Computed values

r²SCAN run on Y₂.₁₆₇Sc₃.₈₃₃WO₁₂ [R-3], random alloy finished: formation energy from the elements = -3.57 eV atom⁻¹
r²SCAN run on Ge₅Si₁₁ [Cm], (100) surface plane, Ge₂Si₂-terminated, with GeSi₃ and GeSi₃ beneath, from the bulk band edges finished: ionization potential (IP) = 4.87 eV